CoTi (space group Pm-3m) (at 6 GPa) was studied in DFT-PBEsol, where its calculated energy band gap equals 0.00 eV. Measurements on CoTi (Pm-3m) at ambient pressure find a band gap of 0 eV (a metal, no gap). ZrGeSi2O8 (space group Imm2) was studied in DFT-r2SCAN, where its enthalpy of formation equals -2.70 eV/atom. orthorhombic MnCdO₄ (space group Imma, orthorhombic) (9 GPa) was studied in DFT-PBEsol, where its density of states N(E) averaged over approximately E_F ± 0.4 eV equals 0.143 states/eV per atom, its spin polarization ratio near the Fermi energy equals -10.68 % and its max. atomic spin moment m_s equals 2.613 μ_B. Within DFT-PBE, a sheet of GeSe is found to have an EA of 3.39 eV. trigonal Ga₂AlNAs₂ (space group P3m1, trigonal) was studied in DFT-PBE, where its enthalpy of formation equals -0.21 eV/atom. Within DFT-PBE, cubic Mg₄TiN₄ (space group P4̄3m, cubic) is found to have an effective mass of electrons of 4.54 m₀. Within WC, InGa2P3 (space group P3m1) is found to have an effective mass of electrons of 0.08 m₀. tetragonal ZnSiP₂ (space group I4̄2d, tetragonal) (in the unit cell of ZnGeP₂) was studied in WC, where its calculated energy band gap equals 1.34 eV. Measurements on unstrained ZnSiP2 (chalcopyrite, I-42d) find a band gap of 2.07 eV (298 K, pseudodirect, possibly indirect).